We ran rev-vdW-DF2 on trigonal AlCuO$_{5}$Sc$_{2}$ (space group P3m1) and found that its lowest photon energy hν with α ≥ 10 μm⁻¹ is 3.178 eV, its reflectance at 589 nm is 14.73 %, its refractive index n (λ = 589 nm) is 2.229, its Im(ñ) at 589 nm is 0.172, its refractive index n (λ = 193 nm) is 2.380 and its Im(ñ) at 193 nm is 0.858.
We ran DFT (LDA) on tetragonal F$_{4}$In$_{2}$Pb (space group I4/mmm) and found that its lowest photon energy hν with α ≥ 10 μm⁻¹ is 2.342 eV, its reflectance at 589 nm is 27.18 %, its refractive index n (λ = 589 nm) is 3.176, its Im(ñ) at 589 nm is 0.083, its refractive index n (λ = 193 nm) is 1.569 and its Im(ñ) at 193 nm is 0.930.
When tetragonal ordered Mg$_{0.4}$Hg$_{0.6}$Se (space group I-4m2) (in the unit cell of Mg$_{2}$Hg$_{3}$S$_{5}$) is calculated with hybrid DFT (HSE06), the lowest photon energy hν with α ≥ 10 μm⁻¹ is 2.812 eV, the reflectance at 589 nm is 24.10 %, the refractive index n (λ = 589 nm) is 2.899, the Im(ñ) at 589 nm is 0.274, the refractive index n (λ = 193 nm) is 2.357 and the Im(ñ) at 193 nm is 1.223.
When ZnSiP2 (space group Pna21) (+1.5% uniaxial strain along [100], other dimensions held) is calculated with r2SCANh, the lowest photon energy hν with α ≥ 10 μm⁻¹ is 3.414 eV, the reflectance at 589 nm is 27.61 %, the refractive index n (λ = 589 nm) is 3.215, the Im(ñ) at 589 nm is 0.000, the refractive index n (λ = 193 nm) is 2.185 and the Im(ñ) at 193 nm is 2.875. Experimentally, unstrained ZnSiP2 (I-42d) has a refractive index of 3.06 (at 900 nm, in the basal plane, 300 K).
When trigonal ordered Sc$_{0.125}$Al$_{0.75}$Ga$_{0.125}$N (space group P3m1) (uniaxial strain ∥ [0001]: +2.4%) is calculated with DD-RSH-CAM, the lowest photon energy hν with α ≥ 10 μm⁻¹ is 5.757 eV, the reflectance at 589 nm is 11.83 %, the refractive index n (λ = 589 nm) is 2.049, the Im(ñ) at 589 nm is 0.000, the refractive index n (λ = 193 nm) is 2.473 and the Im(ñ) at 193 nm is 0.338.
When cubic xenon (space group Im-3m) (at 1.5 GPa) is calculated with HISS, the lowest photon energy hν with α ≥ 10 μm⁻¹ is 8.666 eV, the reflectance at 589 nm is 5.721 %, the refractive index n (λ = 589 nm) is 1.629, the Im(ñ) at 589 nm is 0.000, the refractive index n (λ = 193 nm) is 1.836 and the Im(ñ) at 193 nm is 0.000. In experiments on Xe (solid, Fm-3m) at ambient pressure, the refractive index is 1.485 (at 589 nm, 80 K).
We ran rev-vdW-DF2 on rhombohedral N$_{9}$Sb (space group R-3) and found that its lowest photon energy hν with α ≥ 10 μm⁻¹ is 3.343 eV, its reflectance at 589 nm is 18.90 %, its refractive index n (λ = 589 nm) is 2.538, its Im(ñ) at 589 nm is 0.000, its refractive index n (λ = 193 nm) is 0.950 and its Im(ñ) at 193 nm is 1.964.
We ran DFT-PBEsol on tetragonal magnesium germanium diphosphide (space group I-42d) and found that its lowest photon energy hν with α ≥ 10 μm⁻¹ is 2.138 eV, its reflectance at 589 nm is 40.24 %, its refractive index n (λ = 589 nm) is 4.441, its Im(ñ) at 589 nm is 0.351, its refractive index n (λ = 193 nm) is 1.503 and its Im(ñ) at 193 nm is 2.554.
We ran DFT-PBEsol on orthorhombic Al$_{4}$GeO$_{4}$ (space group Cmc2$_{1}$) and found that its lowest photon energy hν with α ≥ 10 μm⁻¹ is 3.560 eV, its reflectance at 589 nm is 15.69 %, its refractive index n (λ = 589 nm) is 2.312, its Im(ñ) at 589 nm is 0.000, its refractive index n (λ = 193 nm) is 1.408 and its Im(ñ) at 193 nm is 1.171.
We ran DFT-PBEsol on tetragonal AgAlGeS$_{4}$ (space group I-4) (uniaxial strain ∥ [001]: -1%) and found that its lowest photon energy hν with α ≥ 10 μm⁻¹ is 2.471 eV, its reflectance at 589 nm is 25.40 %, its refractive index n (λ = 589 nm) is 3.032, its Im(ñ) at 589 nm is 0.009, its refractive index n (λ = 193 nm) is 2.265 and its Im(ñ) at 193 nm is 1.733.
We ran TASK on orthorhombic ordered BeZnS$_{0.5}$Te$_{1.5}$ (space group Pmm2) (at 1.5 GPa) and found that its lowest photon energy hν with α ≥ 10 μm⁻¹ is 3.982 eV, its reflectance at 589 nm is 19.15 %, its refractive index n (λ = 589 nm) is 2.556, its Im(ñ) at 589 nm is 0.000, its refractive index n (λ = 193 nm) is 2.890 and its Im(ñ) at 193 nm is 2.556.
We ran hybrid DFT (HSE06) on trigonal H$_{2}$SSr$_{2}$ (space group P-3m1) (applied [1-100]–[0001] shear of +6.75%) and found that its lowest photon energy hν with α ≥ 10 μm⁻¹ is 4.284 eV, its reflectance at 589 nm is 10.98 %, its refractive index n (λ = 589 nm) is 1.991, its Im(ñ) at 589 nm is 0.000, its refractive index n (λ = 193 nm) is 2.387 and its Im(ñ) at 193 nm is 0.869.
When monoclinic ordered ScTa$_{0.5}$Nb$_{0.5}$O$_{4}$ (space group P2) is calculated with DFT-PBEsol, the lowest photon energy hν with α ≥ 10 μm⁻¹ is 4.034 eV, the reflectance at 589 nm is 18.07 %, the refractive index n (λ = 589 nm) is 2.479, the Im(ñ) at 589 nm is 0.000, the refractive index n (λ = 193 nm) is 1.936 and the Im(ñ) at 193 nm is 1.619.
When SeOCl2 (space group P21/m) (at 1.5 GPa) is calculated with r2SCAN+D3(BJ), the lowest photon energy hν with α ≥ 10 μm⁻¹ is 3.532 eV, the reflectance at 589 nm is 15.47 %, the refractive index n (λ = 589 nm) is 2.296, the Im(ñ) at 589 nm is 0.000, the refractive index n (λ = 193 nm) is 1.218 and the Im(ñ) at 193 nm is 0.648.
We ran DFT (r2SCAN) on Rb2TlCl5 (space group I4mm) (on the lattice of Cs2TlCl5) and found that its lowest photon energy hν with α ≥ 10 μm⁻¹ is 3.243 eV, its reflectance at 589 nm is 7.946 %, its refractive index n (λ = 589 nm) is 1.785, its Im(ñ) at 589 nm is 0.000, its refractive index n (λ = 193 nm) is 1.708 and its Im(ñ) at 193 nm is 0.066.
When orthorhombic Nb$_{2}$S$_{5}$ (space group Pnma) is calculated with DFT (r2SCAN), the lowest photon energy hν with α ≥ 10 μm⁻¹ is 1.684 eV, the reflectance at 589 nm is 44.98 %, the refractive index n (λ = 589 nm) is 4.296, the Im(ñ) at 589 nm is 1.785, the refractive index n (λ = 193 nm) is 1.623 and the Im(ñ) at 193 nm is 1.733.
We ran DFT-PBEsol on Ba2CdPBi (space group Cmc21) and found that its lowest photon energy hν with α ≥ 10 μm⁻¹ is 1.460 eV, its reflectance at 589 nm is 45.08 %, its refractive index n (λ = 589 nm) is 4.301, its refractive index n (λ = 193 nm) is 1.015 and its Im(ñ) at 193 nm is 1.787.
We ran DFT (r2SCAN) on orthorhombic ordered Zn$_{0.5}$Hg$_{0.5}$S$_{0.25}$Se$_{0.5}$Te$_{0.25}$ (space group Amm2) and found that its lowest photon energy hν with α ≥ 10 μm⁻¹ is 2.060 eV, its reflectance at 589 nm is 29.90 %, its refractive index n (λ = 589 nm) is 3.324, its Im(ñ) at 589 nm is 0.520, its refractive index n (λ = 193 nm) is 1.990 and its Im(ñ) at 193 nm is 1.749.
When FrKGaAgCl6 (space group F-43m) is calculated with RS-DDH, the lowest photon energy hν with α ≥ 10 μm⁻¹ is 4.999 eV, the reflectance at 589 nm is 8.345 %, the refractive index n (λ = 589 nm) is 1.812, the Im(ñ) at 589 nm is 0.000, the refractive index n (λ = 193 nm) is 1.826 and the Im(ñ) at 193 nm is 0.206.
We ran evGW0@r2SCAN on orthorhombic BiO$_{4}$Sc (space group Cmmm) ((010) in-plane biaxial strain of +0.5%) and found that its lowest photon energy hν with α ≥ 10 μm⁻¹ is 3.325 eV, its reflectance at 589 nm is 15.25 %, its refractive index n (λ = 589 nm) is 2.281, its Im(ñ) at 589 nm is 0.001, its refractive index n (λ = 193 nm) is 2.186 and its Im(ñ) at 193 nm is 0.558.
We ran DFT-PBEsol on orthorhombic AuSe$_{3}$ThTl (space group Cmcm) and found that its lowest photon energy hν with α ≥ 10 μm⁻¹ is 2.085 eV, its reflectance at 589 nm is 39.72 %, its refractive index n (λ = 589 nm) is 4.348, its Im(ñ) at 589 nm is 0.503, its refractive index n (λ = 193 nm) is 1.823 and its Im(ñ) at 193 nm is 1.920.
We ran DFT-PBEsol on rhombohedral AsInSeZn (space group R3m) ((0001) in-plane biaxial strain of +4.5%) and found that its lowest photon energy hν with α ≥ 10 μm⁻¹ is 1.591 eV, its reflectance at 589 nm is 37.64 %, its refractive index n (λ = 589 nm) is 3.861, its Im(ñ) at 589 nm is 1.067, its refractive index n (λ = 193 nm) is 1.345 and its Im(ñ) at 193 nm is 2.198.
When Al3BNP3 (space group Cm) (+2% biaxial strain in the (010) plane) is calculated with mBEEF, the lowest photon energy hν with α ≥ 10 μm⁻¹ is 2.899 eV, the reflectance at 589 nm is 27.04 %, the refractive index n (λ = 589 nm) is 3.161, the Im(ñ) at 589 nm is 0.123, the refractive index n (λ = 193 nm) is 2.188 and the Im(ñ) at 193 nm is 2.619.
We ran DFT (r2SCAN) on K2NiF4-type dibarium stannate (ε = +2% along [110], all other strain components zero) and found that its lowest photon energy hν with α ≥ 10 μm⁻¹ is 4.453 eV, its reflectance at 589 nm is 11.93 %, its refractive index n (λ = 589 nm) is 2.055, its Im(ñ) at 589 nm is 0.000, its refractive index n (λ = 193 nm) is 2.419 and its Im(ñ) at 193 nm is 0.921.
We ran sX-LDA on KTlCa2Br6 (space group R3) and found that its lowest photon energy hν with α ≥ 10 μm⁻¹ is 5.087 eV, its reflectance at 589 nm is 8.968 %, its refractive index n (λ = 589 nm) is 1.855, its Im(ñ) at 589 nm is 0.000, its refractive index n (λ = 193 nm) is 2.153 and its Im(ñ) at 193 nm is 1.154.
When orthorhombic Cu$_{3}$NaS$_{2}$Se$_{2}$Zr (space group Cmm2) is calculated with hybrid DFT (HSE06), the lowest photon energy hν with α ≥ 10 μm⁻¹ is 3.675 eV, the reflectance at 589 nm is 19.08 %, the refractive index n (λ = 589 nm) is 2.551, the Im(ñ) at 589 nm is 0.000, the refractive index n (λ = 193 nm) is 2.674 and the Im(ñ) at 193 nm is 0.801.
We ran DFT (r2SCAN) on orthorhombic GaO$_{6}$Y$_{3}$ (space group Cmc2$_{1}$) and found that its lowest photon energy hν with α ≥ 10 μm⁻¹ is 5.384 eV, its reflectance at 589 nm is 11.05 %, its refractive index n (λ = 589 nm) is 1.996, its Im(ñ) at 589 nm is 0.000, its refractive index n (λ = 193 nm) is 2.510 and its Im(ñ) at 193 nm is 0.565.
When HgBe7S5Se3 (space group P3m1) is calculated with vdW-DF2, the lowest photon energy hν with α ≥ 10 μm⁻¹ is 3.847 eV, the reflectance at 589 nm is 20.42 %, the refractive index n (λ = 589 nm) is 2.647, the Im(ñ) at 589 nm is 0.060, the refractive index n (λ = 193 nm) is 3.620 and the Im(ñ) at 193 nm is 2.061.
When tetragonal magnesium telluride (space group P4$_{2}$/mnm) (uniaxial strain ∥ [100]: -1%) is calculated with RS-DDH, the lowest photon energy hν with α ≥ 10 μm⁻¹ is 4.349 eV, the reflectance at 589 nm is 15.30 %, the refractive index n (λ = 589 nm) is 2.285, the Im(ñ) at 589 nm is 0.000, the refractive index n (λ = 193 nm) is 2.249 and the Im(ñ) at 193 nm is 2.155.
When Ni2In-type SrF2 (space group P63/mmc) (at 12 GPa) is calculated with B3LYP, the lowest photon energy hν with α ≥ 10 μm⁻¹ is 10.52 eV, the reflectance at 589 nm is 4.519 %, the refractive index n (λ = 589 nm) is 1.540, the Im(ñ) at 589 nm is 0.000, the refractive index n (λ = 193 nm) is 1.609 and the Im(ñ) at 193 nm is 0.000. In the lab, SrF2 (Fm-3m) at ambient pressure shows a refractive index of 1.44 (nominal over transparency range).
When orthorhombic ordered ZnSe$_{0.125}$Te$_{0.875}$ (space group Pmm2) is calculated with DFT (LDA), the lowest photon energy hν with α ≥ 10 μm⁻¹ is 2.241 eV, the reflectance at 589 nm is 32.82 %, the refractive index n (λ = 589 nm) is 3.650 and the refractive index n (λ = 193 nm) is 1.343.
When B2 strontium monotelluride (at 3 GPa) is calculated with M06-SX, the lowest photon energy hν with α ≥ 10 μm⁻¹ is 2.515 eV, the reflectance at 589 nm is 23.98 %, the refractive index n (λ = 589 nm) is 2.919, the Im(ñ) at 589 nm is 0.029, the refractive index n (λ = 193 nm) is 2.108 and the Im(ñ) at 193 nm is 2.376. Measurements on SrTe (Fm-3m) at ambient pressure find a refractive index of 2.408 (at 589 nm).